{"compound": "gas-phase TS for protolytic formation of Ta(CH3CH2O)(CH3)3Cl from Ta(CH3)3Cl2 and CH3CH2OH with release of HCl", "system": "S = 0 pathway", "method": "ωB97X-D3(BJ)", "d(Ta–Cl) of the breaking bond [angstrom]": 2.98, "Mayer bond order of the breaking Ta–Cl bond": 0.34, "d(H–O) of the breaking bond [angstrom]": 1.24, "Mayer bond order of the breaking H–O bond": 0.36, "Ta-O distance (forming bond) [angstrom]": 2.02, "Mayer bond order of the forming Ta-O bond": 0.74}